Q: What does PBEsol give for the Σ89 (850)[001] symmetric tilt grain boundary in fcc Al (remark: not checked against measurements)?
A: The work of separation per unit area is 1.86 J/m^2.

Q: What does PBEsol give for the Σ5 (001) twist grain boundary in C11b MoSi2 (remark: not checked against measurements)?
A: The work of separation per unit area is 2.91 J/m^2.

Q: What does HSE06 give for the (102) twin grain boundary in monoclinic ZrO<sub>2</sub> (remark: not checked against measurements)?
A: The work of separation per unit area is 1.76 J/m^2.

Task: estimate the PBEsol result for the Σ5 (210)[001] symmetric tilt grain boundary in rock-salt TaC (remark: not checked against measurements).
Answer: work of separation per unit area 3.35 J/m^2

Task: estimate the RPBE result for the (10-12) twin boundary in WC-type MoP (remark: not checked against measurements).
Answer: work of separation per unit area 3.12 J/m^2

Task: estimate the r2SCAN result for the Σ77 (8-23)[11-2] symmetric tilt grain boundary in fcc Rh (remark: not checked against measurements; a lower structure may exist; may depend on the cell's size).
Answer: work of separation per unit area 4.06 J/m^2

Task: estimate the PBEsol result for the symmetric tilt grain boundary on the (111) plane about the [1-10] axis in WSi<sub>2</sub> (C11b structure) (remark: not checked against measurements; the cut leaves faces that lie above the crystal's plain ones).
Answer: work of separation per unit area 3.68 J/m^2

Q: What does RPBE give for (11-21)[1-100] symmetric tilt grain boundary in hcp Ru (remark: not checked against measurements)?
A: The work of separation per unit area is 5.20 J/m^2.

Q: What does RPBE give for the Σ53 (720)[001] symmetric tilt grain boundary in fcc Cu (remark: not checked against measurements)?
A: The work of separation per unit area is 1.93 J/m^2.

Q: What does RPBE give for the Σ57 (445)[1-10] symmetric tilt grain boundary in CsCl-type RhAl (remark: not checked against measurements; a lower structure may exist)?
A: The work of separation per unit area is 2.55 J/m^2.

Task: estimate the PBEsol result for the bcc Nb Σ25(534)[11-2] symmetrical tilt grain boundary (remark: not checked against measurements; may depend on the cell's size).
Answer: work of separation per unit area 4.18 J/m^2

Q: What does RPBE give for the Σ5 (110)/(7-10)[001] asymmetric tilt grain boundary in rock-salt TiN (remark: not checked against measurements; may depend on the cell's size)?
A: The work of separation per unit area is 1.20 J/m^2.

Task: estimate the r2SCAN result for the Σ3 (110) twist grain boundary in rock-salt TiC (remark: not checked against measurements).
Answer: work of separation per unit area 3.73 J/m^2

Q: What does PBEsol give for the CsCl-type RuAl(110) / 7.9 S atoms per nm² / CsCl-type RuAl(110) junction (listed from the bottom up, close-packed rows parallel) (remark: the same calculation in r2SCAN missed its lab check; an idealized interface; the parted faces rebuild)?
A: The lowest work of separation over all cuts is 1.94 J/m^2.

Q: What does r2SCAN give for the D022 Al3Ti(112) / 7.3 Cl atoms per nm² / D022 Al3Ti(112) junction (stacking from bottom to top, close-packed rows parallel, leads aligned) (remark: this method missed its lab check; an idealized interface; a small or negative work is unsure; it has moments that may be an artifact)?
A: The lowest work of separation over all cuts is 0.14 J/m^2.

Task: estimate the PBEsol result for the L12 Al3Sc(111) / 8.1 C atoms per nm² / L12 Al3Sc(111) junction (listed from the bottom up, close-packed rows parallel, the two leads aligned) (remark: the same calculation in r2SCAN missed its lab check; an idealized interface; a lower structure may exist).
Answer: lowest work of separation over all cuts 2.43 J/m^2

Task: estimate the RPBE result for the (213) twin boundary in MnP-type NiSi (remark: not checked against measurements).
Answer: work of separation per unit area 2.45 J/m^2

Q: What does PBEsol give for the C40 TaSi<sub>2</sub>(0001) homojunction at an interfacial O coverage of 6.7 atoms nm⁻² (listed in order from bottom to top, close-packed rows aligned in plane) (remark: the same calculation in r2SCAN missed its lab check; an idealized interface; the parted faces rebuild; a lower structure may exist)?
A: The lowest work of separation over all cuts is 2.23 J/m^2.

Task: estimate the RPBE result for the fcc Ir(111) / 3.5 O atoms per nm² / fcc Ir(111) junction (listed from the bottom up, close-packed rows parallel, the two leads aligned) (remark: the same calculation in r2SCAN missed its lab check; an idealized interface).
Answer: lowest work of separation over all cuts 2.85 J/m^2

Task: estimate the PBEsol result for the (110) twin boundary in B20 CoSi (remark: not checked against measurements; a lower structure may exist; the cut leaves faces that lie above the crystal's plain ones).
Answer: work of separation per unit area 4.27 J/m^2

Task: estimate the RPBE result for the Σ75 (7-51)[11-2] symmetric tilt grain boundary in bcc Mo (remark: not checked against measurements).
Answer: work of separation per unit area 3.84 J/m^2

Q: What does r2SCAN give for the (210) twin grain boundary in monoclinic HfO<sub>2</sub> (remark: not checked against measurements; a lower structure may exist)?
A: The work of separation per unit area is 2.26 J/m^2.

Q: What does r2SCAN give for the Σ21 (111) twist grain boundary in rock-salt MgO (remark: not checked against measurements)?
A: The work of separation per unit area is 4.21 J/m^2.

Task: estimate the r2SCAN result for the [1-10] asymmetric tilt boundary Σ9 (111)/(-1-15) in fcc-Ag (remark: not checked against measurements; may depend on the cell's size).
Answer: work of separation per unit area 1.60 J/m^2